DFT results

Calculations on Se-site N in 2H-tungsten diselenide [P6$_3$/mmc, #194] (2H polytype, at the measured lattice, charge 0, C3v symmetry, local vibrational mode: the 3rd highest of 3, mostly of atoms other than the defect's N, in a phonon gap) with DFT-r2SCAN yield a share of the mode's kinetic energy (on a W 2.00 Å from the defect's N, the higher in share of 2 such) of 0.22, a share of the mode's kinetic energy (on a W 2.00 Å from the defect's N, the lower in share of 2 such) of 0.22 and a share of the mode's kinetic energy (on a W 2.01 Å from the defect's N) of 0.20.

With DFT-r2SCAN, we obtain for B on Ga's site next to interstitial F in wurtzite GaN [P63mc] (charge -1, C3v symmetry, local vibrational mode: the 3rd highest of 7, mostly of atoms other than the defect's F and B, 2-fold degenerate) a share of the mode's kinetic energy (on an N 2.16 Å from the defect's F) of 0.50, a share of the mode's kinetic energy (on a nearby N, the highest in share of 3 such) of 0.15, a share of the mode's kinetic energy (on a nearby N, the 2nd highest in share of 3 such) of 0.12 and a share of the mode's kinetic energy (on a nearby N, the 3rd highest in share of 3 such) of 0.10.

With DFT-r2SCAN, we obtain for a complex of Si-site Ga and Si-site Mg in 4H-silicon carbide (4H polytype, charge -1, Cs symmetry, local vibrational mode: the 2nd highest of 3, mostly of atoms other than the defect's Mg, in a phonon gap) (remark: the ground state's spin is unsure) a share of the mode's kinetic energy (on a C 2.10 Å from the defect's Mg) of 0.60, a share of the mode's kinetic energy (on a nearby Si) of 0.07 and a share of the mode's kinetic energy (on the defect's Mg) of 0.03.

With DFT-r2SCAN, we obtain for a C self-interstitial in cubic diamond (carbon) (charge +1, D2 but nearly D2d symmetry, local vibrational mode: the highest of 2, mainly a stretch of C-C) a share of the mode's kinetic energy (on the defect's C) of 0.50, a share of the mode's kinetic energy (on a C 1.28 Å from the defect's C) of 0.49 and an angle of the motion from a ⟨100⟩ direction (for the defect's C) of 2 degrees.

Calculations on B on Ga's site next to Zn on Ga's site in zinc-blende GaAs [F-43m] (charge -1, Cs symmetry, local vibrational mode: the 2nd highest of 3) with DFT-r2SCAN yield a share of the mode's kinetic energy (on the defect's B) of 0.94, a share of the mode's kinetic energy (on an As 2.17 Å from the defect's B) of 0.02 and an angle of the motion from a ⟨100⟩ direction (for the defect's B) of 14 degrees.

Calculations on a complex of a N self-interstitial and a N self-interstitial in wurtzite aluminum nitride [P6$_3$mc, #186] (charge +1, C1 symmetry, local vibrational mode: the 3rd highest of 3, shared by the defect's N and N) with DFT-r2SCAN yield a share of the mode's kinetic energy (on the other of the defect's two N) of 0.46, a share of the mode's kinetic energy (on an N 1.40 Å from the defect's N) of 0.34, a share of the mode's kinetic energy (on one of the defect's two N) of 0.16 and an angle of the motion from the c axis (for the other of the defect's two N) of 55 degrees.

With DFT-r2SCAN, we obtain for a complex of O-site S and an O vacancy in wurtzite zinc oxide [P6$_3$mc, #186] (charge 0, Cs symmetry, local vibrational mode: the 3rd highest of 3, in a phonon gap) a share of the mode's kinetic energy (on the defect's S) of 0.67, a share of the mode's kinetic energy (on a Zn 2.26 Å from the defect's S) of 0.07, a share of the mode's kinetic energy (on a Zn 2.25 Å from the defect's S) of 0.07, a share of the mode's kinetic energy (on a Zn 2.24 Å from the defect's S) of 0.06 and an angle of the motion from the c axis (for the defect's S) of 40 degrees.

With DFT-r2SCAN, we obtain for In-site Al in bixbyite indium oxide [Ia$\bar{3}$, #206] (charge +1, C2 symmetry, local vibrational mode: the highest of 2, mostly of atoms other than the defect's Al, in a phonon gap) (remark: may lie within the host's longitudinal optical band) a share of the mode's kinetic energy (on an O 1.93 Å from the defect's Al, the higher in share of 2 such) of 0.18, a share of the mode's kinetic energy (on an O 1.93 Å from the defect's Al, the lower in share of 2 such) of 0.18, a share of the mode's kinetic energy (on an O 2.00 Å from the defect's Al, the higher in share of 2 such) of 0.04, a share of the mode's kinetic energy (on an O 2.00 Å from the defect's Al, the lower in share of 2 such) of 0.04, a share of the mode's kinetic energy (on an O 1.99 Å from the defect's Al, the higher in share of 2 such) of 0.03 and a share of the mode's kinetic energy (on an O 1.99 Å from the defect's Al, the lower in share of 2 such) of 0.03.

With DFT-r2SCAN, we obtain for a complex of O-site C and Zr-site Ga in monoclinic zirconia [P2$_1$/c, #14] (charge +3, at a 3-fold site of O, C1 symmetry, local vibrational mode: the 3rd highest of 3, mainly a stretch of Ga-C) (remark: may lie within the host's longitudinal optical band) a share of the mode's kinetic energy (on an O 1.27 Å from the defect's C, the higher in share of 2 such) of 0.38, a share of the mode's kinetic energy (on an O 1.27 Å from the defect's C, the lower in share of 2 such) of 0.31, a share of the mode's kinetic energy (on the defect's C) of 0.27 and a share of the mode's kinetic energy (on a Ga 1.92 Å from the defect's C) of 0.02.

Calculations on a complex of La-site Si and La-site Sr in hexagonal lanthanum oxide (charge 0, C1 but nearly Cs symmetry, local vibrational mode: the 2nd highest of 4) with DFT-r2SCAN yield a share of the mode's kinetic energy (on the defect's Si) of 0.47, a share of the mode's kinetic energy (on an O 1.66 Å from the defect's Si) of 0.26, a share of the mode's kinetic energy (on an O 1.65 Å from the defect's Si) of 0.24 and an angle of the motion from the c axis (for the defect's Si) of 86 degrees.

With DFT-r2SCAN, we obtain for a complex of Ga-site Be and O-site Cl in β-gallium oxide (charge +2, at a 4-fold site of Ga and a 3-fold site of O, C1 symmetry, local vibrational mode: the 2nd highest of 2) (remark: the ground state's spin is unsure; may lie within the host's longitudinal optical band) a share of the mode's kinetic energy (on the defect's Be) of 0.51, a share of the mode's kinetic energy (on an O 1.62 Å from the defect's Be) of 0.10, a share of the mode's kinetic energy (on an O 1.58 Å from the defect's Be) of 0.09, a share of the mode's kinetic energy (on a nearby O) of 0.06 and a share of the mode's kinetic energy (on an O 1.57 Å from the defect's Be) of 0.05.

Calculations on a complex of In-site Mg and a P-on-In antisite defect in cubic indium phosphide [F$\bar{4}$3m, #216] (charge +1, Cs symmetry, local vibrational mode: the 10th highest of 12 found about its light atoms, in a phonon gap) with DFT-r2SCAN (remark: further local modes may be missing) yield a share of the mode's kinetic energy (on the defect's P) of 0.03, a share of the mode's kinetic energy (on a P 2.50 Å from the defect's Mg, the lower in share of 2 such) of 0.03, a share of the mode's kinetic energy (on a nearby In, the 3rd highest in share of 3 such) of 0.02 and an angle of the motion from a ⟨100⟩ direction (for the defect's Mg) of 3 degrees.

Calculations on a complex of Y-site Hf and an O self-interstitial in C-type yttrium oxide (charge -2, C1 symmetry, local vibrational mode: the highest of 3, mainly a stretch of Hf-O) with DFT-r2SCAN yield a share of the mode's kinetic energy (on an O 2.53 Å from the defect's O) of 0.32, a share of the mode's kinetic energy (on the defect's O) of 0.31, a share of the mode's kinetic energy (on an O 2.58 Å from the defect's O) of 0.15, a share of the mode's kinetic energy (on an O 2.50 Å from the defect's O) of 0.05 and an angle of the motion from a ⟨111⟩ direction (for the defect's O) of 8 degrees.

Calculations on B on Mg's site next to N on O's site in MgO [Fm-3m] (charge -2, C4v symmetry, local vibrational mode: the only one, mainly a stretch of B-N) with DFT-r2SCAN yield a share of the mode's kinetic energy (on the defect's N) of 0.52, a share of the mode's kinetic energy (on the defect's B) of 0.47 and an angle of the motion from a ⟨100⟩ direction (for the defect's N) of 0 degrees.

With DFT-r2SCAN, we obtain for a complex of S-site N and W-site Nb in 2H-tungsten disulfide (2H polytype, at the measured lattice, charge 0, Cs symmetry, local vibrational mode: the 2nd highest of 5) a share of the mode's kinetic energy (on the defect's N) of 0.93, a share of the mode's kinetic energy (on a Nb 2.04 Å from the defect's N) of 0.03 and an angle of the motion from the c axis (for the defect's N) of 70 degrees.